1. La<sub>5</sub>P<sub>3</sub>Te (space group R3m, no. 160): HSE06 calculated E<sub>g</sub> 0.00 eV
2. calcium tetraborate (space group Pmn2<sub>1</sub>, no. 31): HSE06 calculated E<sub>g</sub> 8.59 eV
3. Zn2SeS (space group I-42d): r2SCAN+rVV10 calculated E<sub>g</sub> 2.25 eV
4. Ba<sub>2</sub>FeN<sub>2</sub> (space group C2/m, no. 12): r2SCAN calculated E<sub>g</sub> 0.19 eV
5. Mn<sub>4</sub>O<sub>5</sub>(OH)<sub>3</sub> (space group Cm, no. 8): r2SCANh calculated E<sub>g</sub> 1.38 eV
6. AlZr<sub>3</sub>N<sub>5</sub> (space group Cmcm, no. 63): r2SCAN calculated E<sub>g</sub> 0.22 eV
7. Li<sub>7</sub>AsO<sub>2</sub> (space group Fd-3m, no. 227): HSE06 calculated E<sub>g</sub> 3.13 eV
8. CoMoF<sub>7</sub> (space group P1, no. 1): r2SCAN+U+rVV10 calculated E<sub>g</sub> 1.74 eV
9. La<sub>2</sub>NbO<sub>5</sub> (space group C2/m, no. 12): r2SCAN calculated E<sub>g</sub> 0.64 eV
10. CrFe4SiB2 (space group I4/mcm): r2SCAN calculated E<sub>g</sub> 0.00 eV
11. V<sub>11</sub>MnCN<sub>5</sub>H<sub>2</sub> (space group Cm, no. 8): r2SCAN calculated E<sub>g</sub> 0.00 eV
12. Hg<sub>3</sub>As<sub>4</sub>O<sub>12</sub>Cl<sub>2</sub> (space group R-3, no. 148): HSE06 calculated E<sub>g</sub> 2.29 eV
13. NaCd<sub>4</sub>BiAs<sub>4</sub> (space group P2/m, no. 10): r2SCAN+rVV10 (remark: without spin-orbit coupling) calculated E<sub>g</sub> 0.14 eV
14. ZnPt<sub>3</sub>O<sub>4</sub> (space group Cmmm, no. 65): HSE06 calculated E<sub>g</sub> 0.61 eV
15. CaTh<sub>2</sub>Sc (space group P2<sub>1</sub>/m, no. 11): r2SCAN calculated E<sub>g</sub> 0.00 eV
16. silver aluminum telluride (space group Pmc2<sub>1</sub>, no. 26): HSE06 calculated E<sub>g</sub> 1.58 eV; vs experimental value: AgAlTe2 (chalcopyrite, I-42d): band gap 2.27 eV (direct)